When a surface Cu atom (bonded to 9 Cu, and to Al of the adsorbate; level with the adsorbate-free surface's top heavy atom; Cu-Cu 2.48 to 2.53 Å, Cu-adsorbate Al 2.52 Å; one of 2 alike) beside the adsorbed product of the step AlMe3 → AlMe2* + Me* on bare Cu(111) surface (at a coverage of 1.14/nm²) is calculated with RPBE ΔSCF on r²SCAN+rVV10 geometries (remark: its lab check passed, but had no case like this; the product may have lower forms), the Cu 2p3/2 BE (vs. EF, one-point calibration to experiment) is 932.88 eV and the Cu 2p3/2 core-level shift with respect to the substrate line is 0.07 eV. We ran r²SCAN ΔSCF on r²SCAN+rVV10 geometries on a surface Cu atom (bonded to O, and to O of the adsorbate; 0.6 Å below the adsorbate-free surface's top heavy atom) beside reacted MeSO3H (split into CH3O3S (on Cu) and H (on O)) on clean (111)-oriented Cu2O surface (at a coverage of 0.81/nm²) (remark: its lab check passed, but had no case like this; another termination may be more stable; the surface is metastable, as it has a lower form; includes a rearrangement of the slab; its calibration, in a metal, may not carry over; other products may be lower; less sure for a transition metal in a compound) and found that its Cu 2p3/2 binding energy (referenced to the vacuum level of the adsorbate-free surface, calibrated to one measured line) is 937.61 eV.